NH(ads) on NiAl(110) with Al/Ni termination / rev-vdW-DF2 / closest N(ads)–Al(surf) contact 1.89 Å / closest N(ads)–Ni(surf) contact 1.98 Å / N–H bond length in the adsorbate 1.02 Å
MeNH2 adsorbed on bare α-Al2O3(0001), coverage 0.73 per nm², intact / r²SCAN+rVV10 / shortest bond length between an N atom of the adsorbate and an Al atom of the surface 1.96 Å / largest Δd(C-N) on adsorption 0.024 Å / largest Δd(C-H) on adsorption -0.010 Å / largest Δd(N-H) on adsorption 0.005 Å
N(CH3)2 adsorbed on Al-terminated θ-CuAl2(001) / rev-vdW-DF2 / closest N(ads)–Al(surf) contact 2.03 Å / C–H bond length in the adsorbate 1.10 Å / C–N bond length in the adsorbate 1.49 Å
HN(CH3)2 adsorbed on Al-terminated γ-TiAl(110) / rev-vdW-DF2 / closest N(ads)–Al(surf) contact 2.11 Å / C–N bond length in the adsorbate 1.48 Å